First-principles data

compound, space group, method, L* value, a* coordinate in CIELAB color space, "CIELAB b* (+ yellow, − blue)", C* (CIELAB color)
orthorhombic Al5Zn2Ca, Immm, r2SCAN, 87, -2, -3, 4
TiNb2Ir, Ama2, r2SCAN, 84, -1, 2, 2
orthorhombic Zn2Ag4Y3, Amm2, r2SCAN, 81, -6, 2, 6
cubic Sc4Si3, I-43d, r2SCAN, 75, -1, 4, 4
tetragonal GaZn3Pt4La2, P-4m2, r2SCAN, 76, 9, 1, 9
orthorhombic Zr4SiN2, Cmcm, r2SCAN, 76, 1, 8, 8
AgBi2F11, Ibam, r2SCAN, 49, -3, -7, 8
tetragonal CrTiGe, I4/mmm, r2SCAN, 77, 3, 6, 7
orthorhombic Pd2Mg5, Ibam, r2SCAN, 91, 0.00, 5, 5
monoclinic AuCuSe4, P2/c, r2SCAN, 70, 0.00, -1, 1
YMg3Pt, P21/m, r2SCAN, 84, -2, 5, 5
AgAu3Al2, C2/m, r2SCAN, 85, 0.00, 1, 1
V2Mn3Si, Cmmm, r2SCAN, 76, 1, -1, 2
Sr2Ni4Ga3Sn, P-4m2, r2SCAN, 82, 0.00, 10, 10
Mg2Rh2Ge3, C2/m, r2SCAN, 74, -1, 3, 3
tetragonal Pd2RhCr, P4/mmm, r2SCAN, 85, 3, 3, 5